Calculated properties

F<sub>6</sub>HgInRb (P312); SOGGA (remark: doubtful: it includes the strain energy of another functional's geometry); formation energy -2.21 eV/atom
HfIr<sub>2</sub>Mg (Fm-3m); PBEsol (remark: doubtful); electron-phonon coupling strength λ 0.028; electron mean free path at room temperature 95.21 nm
Os<sub>3</sub>V<sub>2</sub> (I4/mmm); PBEsol; DOS within ~0.2 eV of E<sub>F</sub> 0.887 states/eV per atom; G<sub>H</sub> 120.3 GPa; Hill-averaged Young's modulus 319.0 GPa; c<sub>11</sub> 424.1 GPa; c<sub>12</sub> 225.2 GPa; c<sub>13</sub> 256.5 GPa
HgNO<sub>2</sub> (P2<sub>1</sub>/c), at 6 GPa; r2SCAN+D3(BJ) (remark: without LO-TO splitting); highest optical phonon frequency at Γ 1464 cm-1
InV<sub>2</sub>W (P4/mmm); PBEsol; atomic volume 15.5 Å3/atom
Sc<sub>2</sub>SiTe (R-3m), -1% biaxial strain in the (10-10) plane; HSE06 (remark: without LO-TO splitting); highest optical phonon frequency at Γ 323 cm-1
Al<sub>5</sub>As<sub>3</sub>P<sub>2</sub> (C2); M06-SX; calculated lowest direct bandgap 2.590 eV
AlHfZn (I4mm); HSE06; lowest zone-center optical phonon frequency (negative if imaginary) 125.1 cm-1
BCl (P4<sub>2</sub>/nmc), at 2 GPa; HSE06+D3; relative volume change -17.96 %
AgF<sub>4</sub>Sr (I4/mcm); r2SCAN; atomic volume 15.4 Å3/atom
AgInLa<sub>6</sub>Zn<sub>4</sub> (I4/mmm), -1.2% uniaxial strain along [001]; PET-OMat-S (machine-learned potential) (remark: without LO-TO splitting); highest optical phonon frequency at Γ 129 cm-1
Al<sub>3</sub>MnRh<sub>2</sub> (P4/mmm); HSE06; lowest zone-center optical phonon frequency (negative if imaginary) 111.4 cm-1
PdAgSn4 (P4/mmm); PBEsol; phonon-limited in-plane resistivity ρ<sub>ab</sub> at room temperature 17.52 micro-ohm cm; e-ph resistivity at room temperature (I ∥ c) 14.05 micro-ohm cm; electron-phonon coupling strength λ 0.577; electron mean free path at room temperature 7.671 nm
RuTa<sub>5</sub> (Cmmm), +4.5% uniaxial strain along [100], other dimensions held; HISS; DOS within ~0.2 eV of E<sub>F</sub> 0.705 states/eV per atom; E<sub>strain</sub> 34.70 meV/atom; σ (uniaxial, tension positive) 13.65 GPa
AlCa<sub>2</sub>GaO<sub>10</sub>Sb<sub>2</sub> (C2); PBEsol; static relative permittivity 13.3
Sn<sub>2</sub>Ta (I4/mcm); TPSS; DOS within ~0.4 eV of E<sub>F</sub> 0.563 states/eV per atom
HfLuNO<sub>2</sub> (I2<sub>1</sub>2<sub>1</sub>2<sub>1</sub>); MACE-MPA-0 (machine-learned potential); G<sub>H</sub> 90.04 GPa; Hill-averaged Young's modulus 233.7 GPa; Voigt-Reuss-Hill Poisson ratio ν<sub>VRH</sub> 0.298; polycrystalline longitudinal sound velocity 5.522 km s⁻¹; isotropic aggregate V<sub>S</sub> 2.962 km s⁻¹; θ<sub>D</sub> from elastic constants 419.6 K
Nb<sub>4</sub>SSe<sub>7</sub> (R3m); r2SCAN+D3(BJ)-ATM (remark: doubtful: the cell and its end members may not have kept one structure); mixing enthalpy with respect to R3m NbSe<sub>2</sub> and R3m NbS<sub>2</sub> -4.797 meV/atom
GeTe<sub>2</sub> (P-3m1); HSE06; DOS within ~0.2 eV of E<sub>F</sub> 0.475 states/eV per atom; average Fermi velocity 11.62 10⁵ m/s
AlCu<sub>2</sub>Se<sub>4</sub>Tl (I-4); PET-OMAD-S (machine-learned potential); formation energy -0.39 eV/atom
ceria (CeO<sub>2</sub>); PBEsol+SOC; calculated bandgap energy 1.90 eV; vs lab value: band gap 3.2 eV (bulk)
AuNi<sub>3</sub>Sr<sub>2</sub>Zn<sub>4</sub> (Amm2); MACE-MPA-0 (machine-learned potential); G<sub>H</sub> 23.79 GPa; Hill-averaged Young's modulus 63.63 GPa; highest Γ-point phonon frequency of the simulation cell 197.3 cm-1; mixing enthalpy with respect to I4/mmm SrAu<sub>2</sub>Zn<sub>2</sub> and I4/mmm SrNi<sub>2</sub>Zn<sub>2</sub> -7.857 meV/atom; Voigt-Reuss-Hill Poisson ratio ν<sub>VRH</sub> 0.338; polycrystalline longitudinal sound velocity 3.719 km s⁻¹
HgGaAlSe4 (I-4); r2SCAN; average high-frequency dielectric constant 6.842; orientationally averaged refractive index in the long-wavelength limit 2.616
Ga<sub>4</sub>SrZn (P6/mmm); rMS-RPBEl; DOS within ~0.2 eV of E<sub>F</sub> 0.394 states/eV per atom